First-principles data

compound & space group & system & theory & E$_{vac}$ − E$_{CBM}$ [eV] \\
\hline
GaAlO3 & R-3 & (0001) surface, 8.9 Å film & WC & 3.1 \\
HfSiO$_4$ (100) surface & No. 31 & 8.9 Å film & revPBE & 2.1 \\
ordered AlP$_{0.5}$As$_{0.5}$ (11-20) surface & No. 160 & 5.9 Å film & RPBE & 5.0 \\
GaIn$_5$Te$_4$Se$_2$ & - & two-dimensional structure & GGA-PBEsol & 4.0 \\
CuSi$_2$P$_3$ (11-20) surface & No. 156 & 3.8 Å film & GGA-PBE & 4.5 \\
GeSi2C2Sn & P3m1 & (11-20) surface, 5.2 Å film & PBE+D3(BJ) & 4.5 \\
Ge4Se3S & - & sheet & GGA-PBE & 3.4 \\
Si3Ge2Sn & P3m1 & (11-20) surface, 4.0 Å film, hydrogen-capped & LDA & 2.8 \\